Computed values

SiO2(101) (α-cristobalite, 4.9 single silanols/nm²), band of the Si-O stretch of OH bonded to Si (mixed with the bend of OH bonded to Si; motion of the slab's own bonds; the lower in wavenumber of 2 such; 2 modes per cell) at the reacting site before the step B-O-H* + Hf(NMe2)4 → B-O-Hf(NMe2)3* + HNMe2 (earlier: BCl3 binds at O-H and loses Cl as HCl, then H2O replaces the grafted group's Cl with OH, releasing HCl (twice)), in-plane cell area of 1.6 nm²
functional: PBEsol
remark: such values missed their lab check in r2SCAN+rVV10
ω_harm (intensity-weighted mean): 934 cm-1